Simulation summary

La5Sn3Br in P6_3/mcm by DFT-r2SCAN -> shear modulus 32.4 GPa, Young's modulus 81.0 GPa, Poisson ratio 0.25, density 6.53 g/cm³, hydrostatic bulk modulus 52.9 GPa, universal anisotropy index 0.18